DFT results

Formula	Space group	Case	Method	Remark	Result	lab value
CaRu₂GeAs	No. 107	+1% biaxial strain in the (100) plane	PET-OMat-S (machine-learned potential)	-	cell volume per atom 18.7 A^3/atom	-
MgZnSb₂O₇	No. 5	-	PBEsol	-	mean clamped-ion dielectric constant 3.856; isotropically averaged refractive index n(λ → ∞) 1.964	-
ScInS₂	No. 166	-	PBEsol	without LO-TO splitting	highest phonon wavenumber at q = 0 (without LO–TO splitting) 316 cm^-1	-
BFCl₂	No. 63	at 6 GPa	rVV10	without LO-TO splitting	highest phonon wavenumber at q = 0 (without LO–TO splitting) 1203 cm^-1	-
In₂Sc₃P₂N₃	No. 12	-	PET-OMAD-S (machine-learned potential)	-	bulk modulus B 96 GPa	-
HfV₃	No. 225	-	HSE06	-	DOS within ~0.2 eV of EF 1.091 states/eV per atom; Fermi velocity averaged over the Fermi surface 4.479 10⁵ m/s	-
Si₅C₃Ge₂	No. 119	-1.6% biaxial strain in the (001) plane	r2SCAN	-	cell volume per atom 13.7 A^3/atom	-
Mo2C	P-3m1	-	r2SCAN	-	formation energy -0.11 eV/atom	Mo2C (phase not stated): formation enthalpy = -11 kcal/mol (298 K, combustion calorimetry)
Sc₂N	No. 166	-	rVV10	-	cell volume per atom 16.2 A^3/atom	-
YCuAg	No. 63	-	PBEsol	-	longitudinal wave speed cL in a polycrystal 4.263 km/s; transverse wave speed cT in a polycrystalline solid 2.132 km/s; Debye temperature ΘD from the average sound velocity 266.7 K	-
Ti₄Ru₃Ag	No. 47	on the lattice of Ti4Ru3Cu	optB88-vdW	-	calculated band gap 0.00 eV	-
Mn₅CoPt₂	No. 139	-	PBEsol	doubtful	mass per unit volume 12.62 g/cm3; mean nearest-neighbour (NN) spacing 2.552 Å; lattice parameter a 5.105 Å; lattice constant c 7.310 Å; Co–neighbour distance averaged over the 12 closest atoms 2.563 Å; Mn–neighbour distance averaged over the 12 closest atoms 2.563 Å	-
Zn₄SSeTe₂	No. 121	-	PET-MAD-S 1.6 (machine-learned potential)	-	lowest zone-center optical phonon frequency (negative if imaginary) 71.38 cm^-1; average κL at 300 K 12.66 W m⁻¹ K⁻¹; in-plane (⊥ c) lattice thermal conductivity at 300 K 13.20 W m⁻¹ K⁻¹; κL along the c axis at 300 K 11.57 W m⁻¹ K⁻¹; average lattice thermal conductivity of the isotopically pure crystal at 300 K 13.23 W m⁻¹ K⁻¹	-
Cu₂ZnSiS₂Se₂	No. 42	-	DD-PBE0	-	calculated min. direct gap 1.778 eV	-
NaAgHgGeSSe₃	No. 1	-	PET-OMat-S (machine-learned potential)	-	formation energy -0.40 eV/atom	-
LiFeF₆	No. 149	-	MACE-MPA-0 (machine-learned potential)	-	VRH shear modulus G 9.81 GPa; Hill Young's modulus EH 26.80 GPa; elastic stiffness c11 44.75 GPa; elastic stiffness c12 23.10 GPa; elastic stiffness c13 26.18 GPa; elastic stiffness c33 65.13 GPa	-
Cs₅AuCl₄	No. 139	on the lattice of Cs5AuBr4	HSE06	-	calculated band gap 3.28 eV	-
MgZnSeTe	R3m	-	PBEsol	-	lowest zone-center optical phonon frequency (negative if imaginary) 46.64 cm^-1; mean clamped-ion dielectric constant 6.630; isotropically averaged refractive index n(λ → ∞) 2.575	-
w-boron monoarsenide	-	-0.5% biaxial strain in the (10-10) plane	r2SCAN	-	E(ε) − E(0) 0.861 meV per atom; average in-plane stress (σxx + σyy)/2 (tensile > 0) -1.949 GPa	-
Zn₂Ga₂O₅	No. 160	+3% biaxial strain in the (10-10) plane, other dimensions held	DD-r2SCANH+SOC	-	calculated min. direct gap 3.577 eV	-
rock-salt lanthanum monoxide	-	-	PBEsol	-	DOS within ~0.2 eV of EF 0.498 states/eV per atom; Fermi velocity averaged over the Fermi surface 7.056 10⁵ m/s; orientationally averaged unscreened plasma frequency 6.731 eV; ρ × λ (directional average) 8.533 10⁻¹⁶ Ω m²	-
GaSb3N3As	P3m1	-	HSE06	doubtful: this method may have relaxed the cell to another structure than the given one	electron effective mass 0.15 mₑ	-
TaW₂Mo	No. 71	at 4 GPa	PBEsol	-	DOS within ~0.2 eV of EF 0.390 states/eV per atom; Fermi velocity averaged over the Fermi surface 7.985 10⁵ m/s	-
Ti₄AlGe	No. 97	-	PBEsol	-	formation energy -0.42 eV/atom	-
TiAuIn	No. 216	-	WC	-	bulk modulus B 120 GPa	-
In4BiSb3	P-43m	+1.6% uniaxial strain along [001]	PBEsol	-	lowest zone-center optical phonon frequency (negative if imaginary) 29.57 cm^-1	-
rock-salt zirconium monocarbide	-	-	PET-OMAD-S (machine-learned potential)	-	longitudinal wave speed cL in a polycrystal 7.873 km/s; transverse wave speed cT in a polycrystalline solid 4.576 km/s; Debye temperature ΘD from the average sound velocity 647.5 K	longitudinal speed of sound = 8.24 km/s (298 K), Debye temperature = 700 K (from elastic constants, per gram-atom of alloy)
SiH3Br	Pmn21	-	rVV10	-	cell volume per atom 17.4 A^3/atom	-
MgCuZn2	I-4m2	-	LDA	-	cell volume per atom 13.6 A^3/atom	-
elpasolite Rb₂NaAlF₆	-	-	r2SCAN	-	cell volume per atom 14.1 A^3/atom	-
SrMn₂Sb₂	No. 164	+1% biaxial strain in the (0001) plane	AM05	not the ground state	DOS within ~0.2 eV of EF 1.300 states/eV per atom; near-EF spin polarization -53.74 %; maximum local spin moment 3.271 μB	-
LuLaN₂	No. 166	-	SevenNet-l3i5 (machine-learned potential)	-	VRH shear modulus G 75.71 GPa; Hill Young's modulus EH 192.8 GPa; elastic stiffness c11 241.0 GPa; elastic stiffness c12 83.65 GPa; elastic stiffness c13 85.74 GPa; elastic stiffness c33 287.3 GPa	-